PBEsol on r²SCAN geometries predicts that a single interstitial Al atom in a-Zr2Al2O7 (Fermi level at the middle of the band gap) (remark: not checked against measurements; a learned potential made the glass) has a stable charge state q of 3 e. r²SCAN+rVV10 on r²SCAN geometries gives interstitial Ni in a-SiN:H with 20 at.% H (Fermi level at the middle of the band gap) (remark: not checked against measurements; the glass is a bond-switching model) a stable charge state q of 0.00 e. r2SCAN gives a single Li impurity atom in glassy SiO2 with 1 OH group to 6 Si (Fermi level at the middle of the band gap) (remark: not checked against measurements; the glass is a bond-switching model) a stable charge state q of 1 e. HSE06 on r²SCAN geometries predicts that Al_i in a-SiCN:H ([H] = 39 at.%) (Fermi level at the middle of the band gap) (remark: not checked against measurements; the glass is a bond-switching model) has a stable charge state q of 1 e. HSE06 on r²SCAN geometries gives Sn dopant on the Si sublattice at the C core of the 90° Shockley partial on the basal plane in hexagonal CSi (P63mc, #186) (4H polytype, Burgers vector 1/3⟨1-100⟩, line along ⟨11-20⟩, glide plane (0001), core structure: glide set, with the double-period reconstruction, one defect per 12.3 Å of line) (remark: not checked against measurements) a lowest-formation-energy charge state in the dislocation core, E_F at midgap of 0.00 e and a thermodynamically stable defect charge state in bulk, midgap Fermi level of 0.00 e. DD-PBE0 on r²SCAN geometries predicts that an extra Pb atom in amorphous InGaZnO4 (Fermi level at mid-gap) (remark: not checked against measurements; a learned potential made the glass) has a stable charge state q of 2 e. r²SCAN+rVV10 on r²SCAN geometries gives a single interstitial In atom in a-Al2O3 (Fermi level at the middle of the band gap) (remark: not checked against measurements; a learned potential made the glass) a stable charge state q of 1 e. PBEsol on r²SCAN geometries predicts that a single interstitial Mg atom in a-MgSiO3 (Fermi level at the middle of the band gap) (remark: not checked against measurements; a learned potential made the glass) has a stable charge state q of 2 e. r2SCAN gives a single interstitial Na atom in a-LaAlO3 (Fermi level at the middle of the band gap) (remark: not checked against measurements; a learned potential made the glass) a stable charge state q of 1 e. HSE06 on r²SCAN geometries gives Be substituting for Ga at the Ga core of a 30° Shockley partial in cubic GaAs (gallium arsenide) (F-43m, #216) (Burgers vector 1/6⟨112⟩, line along ⟨110⟩, glide plane (111), core structure: glide set, with its core atoms paired along the line, one defect per 16.0 Å of line) (remark: not checked against measurements) a lowest-formation-energy charge state in the dislocation core, E_F at midgap of 1 e and a thermodynamically stable defect charge state in bulk, midgap Fermi level of -1 e. DD-PBE0 on r²SCAN geometries gives an additional K atom in carbon-doped oxide (SiCOH) with one methyl per Si atom (Fermi level at the middle of the band gap) (remark: not checked against measurements; the glass is a bond-switching model) a stable charge state q of 1 e. DD-PBE0 on r²SCAN geometries gives a single interstitial Na atom in a-SiO2 (Fermi level at the middle of the band gap) (remark: not checked against measurements; a learned potential made the glass) a stable charge state q of 1 e. HSE06 on r²SCAN geometries predicts that one excess Li atom in amorphous carbon hydrogenated to 36 at.% H (Fermi level at the middle of the band gap) (remark: not checked against measurements; the glass is a bond-switching model; no lower charge was tried) has a stable charge state q of 1 e. HSE06 on r²SCAN geometries gives an extra Rb atom in amorphous InGaZnO4 (Fermi level at mid-gap) (remark: not checked against measurements; a learned potential made the glass) a stable charge state q of 1 e. HSE06 on r²SCAN geometries predicts that an interstitial Mg in OSG (SiCOH) (a quarter of bridging linkages CH2) (Fermi level at the middle of the band gap) (remark: not checked against measurements; the glass is a bond-switching model; no lower charge was tried) has a stable charge state q of 0.00 e. HSE06 on r²SCAN geometries predicts that Au substituting for Si at the 30° Shockley partial in cubic Si (Fd-3m, #227) (Burgers vector 1/6⟨112⟩, line along ⟨110⟩, glide plane (111), core structure: glide set, with its core atoms paired along the line, one defect per 15.4 Å of line) (remark: not checked against measurements) has a lowest-formation-energy charge state in the dislocation core, E_F at midgap of -1 e, a thermodynamically stable defect charge state in bulk, midgap Fermi level of 0.00 e, a 0/-1 charge-state transition energy at the dislocation core, referenced to the bulk valence band edge of 0.44 eV, a (+1/0) transition level above the bulk valence band maximum for the defect in bulk material of 0.26 eV and a (0/-1) transition level above the bulk valence band maximum for the defect in bulk material of 0.67 eV. DD-PBE0 on r²SCAN geometries predicts that an extra Cu atom in borosilicate glass with four B to 15 Si (Fermi level at mid-gap) (remark: not checked against measurements; the glass is a bond-switching model) has a stable charge state q of 1 e. PBEsol on r²SCAN geometries gives an extra La atom in amorphous SiBCN with 8% H (Fermi level at mid-gap) (remark: not checked against measurements; the glass is a bond-switching model; the guest binds to a flaw of the glass in some cells; this method may prefer other sites) a stable charge state q of 1 e. DD-PBE0 on r²SCAN geometries gives Cs_i in a-SiCN:H ([H] = 39 at.%) (Fermi level at the middle of the band gap) (remark: not checked against measurements; the glass is a bond-switching model) a stable charge state q of 1 e. PBEsol on r²SCAN geometries gives a single Mo impurity atom in glassy SiO2 with 1 OH group to 6 Si (Fermi level at the middle of the band gap) (remark: not checked against measurements; the glass is a bond-switching model; no lower charge was tried) a stable charge state q of 0.00 e. DD-PBE0 on r²SCAN geometries predicts that a single interstitial Zn atom in a-MgAl2O4 (Fermi level at the middle of the band gap) (remark: not checked against measurements; a learned potential made the glass) has a stable charge state q of 2 e. DD-PBE0 on r²SCAN geometries gives an extra La atom in amorphous La2O3 (Fermi level at mid-gap) (remark: not checked against measurements; a learned potential made the glass) a stable charge state q of 3 e. DD-PBE0 on r²SCAN geometries gives Mo_i in a-SiBCN:H (8% H) (Fermi level at the middle of the band gap) (remark: not checked against measurements; the glass is a bond-switching model; no lower charge was tried; the guest binds to a flaw of the glass in some cells) a stable charge state q of 0.00 e. HSE06 on r²SCAN geometries gives an extra Cu atom in fluorosilicate glass (SiOF) with 7% F (Fermi level at mid-gap) (remark: not checked against measurements; the glass is a bond-switching model) a stable charge state q of 1 e.